{"compound": "intermetallic Y2ScAu2", "space_group": "P4/mbm", "system": "(100) surface plane, 11.9 Å film", "method": "N12", "density of states within about 0.2 eV of the Fermi level [states/eV per atom]": 1.251}
{"compound": "Al3NP2", "space_group": "P-4m2", "system": "substitutional Si on the P site (Si_P) (site 3 of 3), 1 in 16", "method": "DFT-r2SCAN", "computed gap between filled and empty levels [eV]": 0.000}
{"compound": "Pd4Se2Te5S", "space_group": "P1", "method": "rVV10", "formation energy [eV per atom]": -0.25}
{"compound": "In2Al3P3As2", "space_group": "Cm", "system": "(010) surface, 8.1 Å film", "method": "SOGGA", "remark": "doubtful: it includes the strain energy of another functional's geometry", "surface energy [J/m²]": 0.76}
{"compound": "calcium tin oxide CaSnO3", "space_group": "R-3", "system": "substitutional Hf on the Ca site (Hf_Ca), 1 in 6", "method": "optB88-vdW", "remark": "doubtful: it includes the strain energy of another functional's geometry", "substitution energy [eV]": -0.47}
{"compound": "beryllium zinc sulfide BeZn4S5", "space_group": "I-4m2", "method": "PET-OMAD-S (machine-learned potential)", "elastic constant C44 [GPa]": 51.96, "Poisson's ratio (Hill average)": 0.291, "longitudinal speed of sound in a polycrystal [km/s]": 5.745, "transverse speed of sound in a polycrystal [km/s]": 3.118, "elastic Debye temperature [K]": 394.1}
{"compound": "SnPt2STe4Se", "space_group": "Cm", "method": "DFT-PBEsol", "remark": "doubtful", "lattice constant c [Å]": 5.384}
{"compound": "calcium silver silicide Ca2AgSi3", "space_group": "Fmmm", "system": "substitutional Pt on the Ag site (Pt_Ag), 1 in 4", "method": "PET-MAD-S 1.6 (machine-learned potential)", "substitution energy [eV]": -2.10}
{"compound": "RbLiGeF6", "space_group": "P312", "method": "DFT-PBEsol", "electron effective mass [electron masses]": 0.70}
{"compound": "BaSeS", "space_group": "Cmcm", "method": "r2SCAN+D3(BJ)", "lattice constant a [Å]": 4.366, "lattice constant b [Å]": 19.06, "lattice constant c [Å]": 4.361}
{"compound": "YScAlInN4", "space_group": "Cm", "method": "WC", "electron effective mass [electron masses]": 0.47}
{"compound": "barium silver germanide Ba4AgGe", "space_group": "C2/c", "system": "(001) surface plane, 12.3 Å film", "method": "rev-vdW-DF2", "work function [eV]": 2.49}
{"compound": "VMo4GeSi2", "space_group": "I4/mcm", "system": "(101) surface plane, 4.3 Å film", "method": "DFT-HSE06", "density of states within about 0.2 eV of the Fermi level [states/eV per atom]": 0.406}
{"compound": "Rh2In2Sn", "space_group": "P4/mbm", "system": "(101) surface, 11.4 Å film", "method": "DFT-HSE06", "computed band gap [eV]": 0.00}
{"compound": "hafnium tungsten ruthenium carbide HfWRuC", "space_group": "P-6m2", "system": "neutral C self-interstitial (C_i), 32-atom cell, from the pure elements", "method": "DFT-HSE06", "remark": "doubtful: it includes the strain energy of another functional's geometry", "formation energy [eV]": 0.04}
{"compound": "tantalum manganese germanide TaMn2Ge", "space_group": "P4/mmm", "system": "substitutional Pb on the Ta site (Pb_Ta), 1 in 8", "method": "DFT-r2SCAN", "density of states within about 0.4 eV of the Fermi level [states/eV per atom]": 0.752, "net spin moment of the cell [μB]": 31.18, "largest spin moment on one atom [μB]": 2.471}
{"compound": "SrTiP2O8", "space_group": "C2/c", "system": "substitutional Cl on the O site (Cl_O) (site 4 of 4), 6.25% Cl", "method": "DFT-HSE06", "computed widest gap near the Fermi level [eV]": 2.026, "computed gap between filled and empty levels [eV]": 1.788, "net spin moment of the cell [μB]": 1, "largest spin moment on one atom [μB]": 0.768, "lab value": "undoped SrTiP2O8 (phase not stated): optical gap 3.6 eV (UV absorption edge, UV-Vis absorption)"}
{"compound": "zinc-blende ZnS", "space_group": "F-43m", "system": "substitutional Cl on the S site (Cl_S), 1 in 16", "method": "DFT-r2SCAN", "lattice constant a [Å]": 5.435, "mean distance from the doped site to its 4 nearest neighbours [Å]": 2.570, "change in volume per atom [%]": 2.891}
{"compound": "intermetallic Nb3W5", "space_group": "Im-3m", "method": "r2SCAN+D3(BJ)", "density of states within about 0.4 eV of the Fermi level [states/eV per atom]": 0.499}
{"compound": "barium gold tin arsenide Ba2Au2SnAs", "space_group": "P-6m2", "method": "DFT (LDA)", "remark": "doubtful", "density of states within about 0.4 eV of the Fermi level [states/eV per atom]": 0.457}
{"compound": "intermetallic Ni2MnGa", "space_group": "I4/mmm", "system": "(100) surface plane, 5.6 Å film", "method": "MS0", "remark": "doubtful: it includes the strain energy of another functional's geometry", "surface energy [J/m²]": 2.04}
{"compound": "titanium indium sulfide Ti3InS6", "space_group": "R-3", "system": "substitutional Al on the In site (Al_In), 1 in 4", "method": "r2SCAN+rVV10", "substitution energy [eV]": -0.33}
{"compound": "ordered Ga0.125Al0.875P", "space_group": "P-42m", "system": "neutral missing P atom (v_P) (next to 3 Al and 1 Ga), 64-atom cell, from the pure elements", "method": "DFT-r2SCAN", "formation energy [eV]": 4.52}
{"compound": "strontium hafnium phosphide SrHfP2", "space_group": "R3m", "method": "r2SCAN+SOC", "computed band gap [eV]": 0.00}
{"compound": "intermetallic Ni4Au2Sn7", "space_group": "C2/m", "system": "(001) surface plane, 8.2 Å film", "method": "optPBE-vdW", "remark": "doubtful: it includes the strain energy of another functional's geometry", "surface energy [J/m²]": 0.91}
{"compound": "ilmenite-type MgSiO3", "system": "substitutional Fe on the Si site (Fe_Si), 1 in 14", "method": "DFT-PBEsol", "net spin moment of the cell [μB]": 2, "largest spin moment on one atom [μB]": 1.632}
{"compound": "Ge5Si4C", "space_group": "Cm", "method": "DFT-HSE06", "density of states within about 0.4 eV of the Fermi level [states/eV per atom]": 0.038}
{"compound": "Ag4TeS5", "space_group": "I4/m", "method": "DFT-r2SCAN", "density [g/cm³]": 6.155, "mean distance to the nearest neighbour [Å]": 2.618, "lattice constant a [Å]": 8.570, "lattice constant c [Å]": 5.285, "mean distance from S to its 6 nearest neighbours [Å]": 2.690}
{"compound": "Ga3AlN3As", "space_group": "Pm", "system": "Sn substituting for Ga (site 4 of 6), 1 in 12", "method": "DFT (LDA)", "density of states within about 0.4 eV of the Fermi level [states/eV per atom]": 0.055}
{"compound": "zinc-blende GaN", "method": "HLE17", "median energy of the optical transitions [eV]": 8.150}
{"compound": "Pu2O2S", "space_group": "P-3m1", "system": "(11-20) surface, 7.6 Å film", "method": "DFT-PBEsol", "remark": "doubtful", "computed band gap [eV]": 0.00}
{"compound": "scandium cobalt silicide Sc2Co2Si", "space_group": "C2/c", "method": "DFT-r2SCAN", "volume [Å³ per atom]": 15.0}